Computed values

AgAuAl2O4 in P-6m2 by DFT (r2SCAN) => lattice parameter a 2.890 Å, c-axis lattice parameter 12.24 Å
Ti4W in P21/m, (010) surface, 9.1 Å film by DFT (r2SCAN) => surface energy γ 2.13 J/m²
Y2MnS4 in Cmc21, neutral yttrium vacancy (7-fold site), calculated in a cell of 28 atoms by DFT (LDA) (remark: not the ground state) => total spin moment m_s of the cell 17 Bohr magnetons, largest local spin magnetic moment μ_spin 4.216 Bohr magnetons
Sc3MoO6 in R-3, La substituting for Sc, 1 in 12 by r2SCAN+D3(BJ)-ATM => total spin moment m_s of the cell 12 Bohr magnetons, largest local spin magnetic moment μ_spin 1.864 Bohr magnetons